DFT results

monoclinic SrBi₂O₄ (strontium bismuth oxide) (space group C2/m), -3% biaxial strain in the (100) plane, other dimensions held
functional: MACE-MPA-0+D3(BJ) (machine-learned potential)
strain energy: 11.10 meV per atom
average in-plane stress (tensile positive): -3.370 GPa

trigonal ordered MoS₀.₅Te₁.₅ (space group P3m1), +3% biaxial strain in the (0001) plane, other dimensions held
functional: rev-vdW-DF2
strain energy: 21.30 meV per atom
average in-plane stress (tensile positive): 4.633 GPa

NaLiB2C2 (space group P-6m2), +2% uniaxial strain along [0001]
functional: r²SCAN
strain energy: 2.158 meV per atom
longitudinal stress in uniaxial tension (+) or compression (−): 4.164 GPa

tetragonal FeCo₂Ge (iron cobalt germanide) (space group P4/mmm), +0.8% biaxial strain in the (001) plane
functional: MACE-MPA-0 (machine-learned potential)
strain energy: 0.551 meV per atom
average in-plane stress (tensile positive): 0.980 GPa